Simulation summary

formula	symmetry	system	functional	remark	result
Ga4P3As	P3m1	-	GGA-PBEsol	doubtful	static dielectric constant ε0 12.8
Cs1 La2 Na1 Te4	P2/m, No. 10	-	MACE-MPA-0 (machine-learned potential)	-	lowest zone-centre optic mode frequency (negative when imaginary) 27.67 cm-1
BaYLiAg	I4/mmm	-	HSE	-	incompressibility 25 GPa
Al4 As1 In2 Sb5	P3m1, No. 156	-	PET-OMat-S (machine-learned potential)	-	V/N 31.0 Å3/atom
Ag1 In1 Se1	Cmcm, No. 63	cell parameters taken from KInSe	HSE	-	density of states N(E) averaged over approximately EF ± 0.2 eV 0.173 states/eV per atom
Cu₂GeSe₃ (copper germanium selenide)	P31m, No. 157	-	GGA-PBEsol	-	density of states N(E) averaged over approximately EF ± 0.4 eV 0.459 states/eV per atom; energy per atom referenced to the Imm2 structure 69.63 meV atom⁻¹
Ag2ZnIn	Fmmm	-	r²SCAN	-	density of states N(E) averaged over approximately EF ± 0.4 eV 0.275 states/eV per atom
Cu1 Mg1 O2	Cmme, No. 67	-1.5% uniaxial strain parallel to [010]	rev-vdW-DF2	-	density of states N(E) averaged over approximately EF ± 0.2 eV 0.249 states/eV per atom
Ir1 Ni3 Y2	R-3m, No. 166	-	r²SCAN	-	intrinsic resistivity at 300 K 38.2 μΩ-cm
Br5 Li3 Tl2	C2/m, No. 12	+1% (001) biaxial strain	r²SCAN	-	lowest zone-centre optic mode frequency (negative when imaginary) 27.96 cm-1; relative permittivity εr (electronic contribution, averaged over directions) 3.656; isotropically averaged refractive index n(λ → ∞) 1.912
I6 In2 Rb1 Sc1	R3, No. 146	-	GGA-PBEsol	-	static dielectric constant ε0 11.7
Ag1 Cu3	P-6m2, No. 187	-	EAM (force field)	-	elastic stiffness coefficient c44 21.43 GPa; ν_VRH 0.405; polycrystalline longitudinal elastic wave velocity vl 4.000 km/s; transverse acoustic velocity vT in polycrystalline form 1.597 km/s; ΘD (elastic) 225.7 K
Ag1 Sc4 Zn1	P4/mmm, No. 123	-	GGA-PBEsol	-	elastic stiffness coefficient c33 92.75 GPa; elastic stiffness coefficient c44 50.45 GPa; unscreened plasma energy averaged over polarisation directions 2.814 eV; ωp (basal plane) 2.937 eV; free-carrier plasma energy in the c direction 2.551 eV; direction-averaged resistivity scaling figure of merit (ρ0λ) 14.03 10⁻¹⁶ Ω m²
In3Ga2Al2Sb7	R3m	-	PET-OMat-S+D3(BJ) (machine-learned potential)	-	lowest zone-centre optic mode frequency (negative when imaginary) 20.04 cm-1; orientation-averaged phonon thermal conductivity at room temperature 6.931 W m⁻¹ K⁻¹; phonon thermal conductivity perpendicular to the c-axis at room temperature 7.530 W m⁻¹ K⁻¹; c-axis lattice thermal conductivity at room temperature 5.732 W m⁻¹ K⁻¹; isotopically pure lattice thermal conductivity κ_pure at room temperature, averaged over x, y and z 6.978 W m⁻¹ K⁻¹
P1 Ru1 Se1	P2₁/c, No. 14	+0.75% (001) biaxial strain	r²SCAN	without LO-TO splitting	highest-frequency Γ mode without LO–TO splitting 373 cm-1
hexagonal-diamond germanium	P6₃/mmc, No. 194	-1.5% uniaxial strain parallel to [1-100]	r²SCAN	-	strain energy per atom 2.725 meV atom⁻¹; axial stress under uniaxial loading (tensile positive) -2.297 GPa
Ba2HfS4	I4/mmm	-1.5% biaxial strain in the (001) plane	r²SCAN	-	V/N 27.0 Å3/atom
AgSn2	Fm-3m	-0.8% biaxial strain in the (111) plane	MS-B86bl	-	strain energy per atom 1.121 meV atom⁻¹; direction-averaged in-plane stress σip (positive for tension) 0.215 GPa
Pb2Hg3Te5	I-4m2	on the lattice of Cd2Hg3Te5	GW (G0W0 from r²SCAN)	-	calculated energy gap 0.89 eV
Cd1 Ga1 Ni2	P4/mmm, No. 123	-	HSE	-	enthalpy of formation -0.26 eV/atom
Cd2 Pb1 Se2 Te2 Zn1	Cm, No. 8	-	GGA-PBEsol	-	polycrystalline longitudinal elastic wave velocity vl 2.933 km/s; transverse acoustic velocity vT in polycrystalline form 1.434 km/s; ΘD (elastic) 154.1 K
P2 Sc1 Si2 Zr1	P4mm, No. 99	-	optB86b-vdW	-	density of states N(E) averaged over approximately EF ± 0.2 eV 0.488 states/eV per atom
Ag1 Cu1 In2 Te4	I-4, No. 82	at 4 GPa	PBEsol+D3	-	V/N 28.2 Å3/atom
C2 Co1 Sc1	P4/nmm, No. 129	-	r²SCAN+rVV10	-	V/N 10.0 Å3/atom
scheelite yttrium niobate	-	-1.5% uniaxial strain parallel to [001]	GGA-PBEsol	-	strain energy per atom 1.662 meV atom⁻¹; axial stress under uniaxial loading (tensile positive) -2.958 GPa
N2 Te1 Zr2	P6₃/mmc, No. 194	+2% (0001) biaxial strain	GGA-PBEsol	-	lowest zone-centre optic mode frequency (negative when imaginary) 70.16 cm-1
TiSi4C5	I-4	+1.2% biaxial strain in the (001) plane	GFN1-xTB (tight binding)	-	calculated minimum direct band gap 1.226 eV
Cs2 F4 In1 Rb1	P2/m, No. 10	-	GGA-PBEsol	-	effective mass of electrons 0.60 m₀
ZnCdAt4	P2221	-	r²SCAN+D3(BJ)-ATM	doubtful: it includes the strain energy of another functional's geometry	enthalpy of formation -0.77 eV/atom
Cl4 I2 In1 Na3	P-1, No. 2	+2% (001) biaxial strain	r²SCAN	-	strain energy per atom 2.144 meV atom⁻¹; direction-averaged in-plane stress σip (positive for tension) 0.567 GPa
Ag3 Cu1	I4/mmm, No. 139	-	EAM (force field)	-	V/N 16.0 Å3/atom
Mg1 Pt2 Sr1 Ti1	I-4m2, No. 119	-	optB86b-vdW	-	enthalpy of formation -0.76 eV/atom